amorphous InGaZnO4 of low density (4.75 g/cm³), In atom (bonded to 4 O and 1 H; to 4 O without the defect; 1.98 Å from the defect) at an O vacancy holding two H (charge +2; as one H on metal and a hydroxyl; the missing O was bonded to 2 In and 1 Ga; nearest metals Ga at 1.7 Å, In at 2.0 Å, In at 2.3 Å, In at 3.6 Å and Zn at 4.6 Å) by r2SCAN meta-GGA (remark: not checked against measurements; a learned potential made the glass; without the cell's charged background, about 0.2 eV higher per unit of positive charge; with the core hole its sign may differ) → initial-state In 1s binding-energy shift (relative to its element's mean in the defect-free film) 0.81 eV, initial-state In 1s binding-energy shift (relative to the same atom without the defect) 0.72 eV
amorphous In2O3, In atom (bonded to 6 O; to 5 O without the defect; 3.78 Å from the defect) at interstitial H (charge -1; as H on metal; nearest metals In at 1.9 Å, In at 2.0 Å, In at 2.8 Å, In at 2.8 Å and In at 3.1 Å) by r2SCAN meta-GGA (remark: not checked against measurements; a learned potential made the glass; usually not the lowest form at this charge; includes a lasting rearrangement of the glass; without the cell's charged background, about 0.2 eV higher per unit of positive charge; with the core hole its sign may differ) → initial-state In 1s binding-energy shift (relative to its element's mean in the defect-free film) -0.23 eV, initial-state In 1s binding-energy shift (relative to the same atom without the defect) -0.32 eV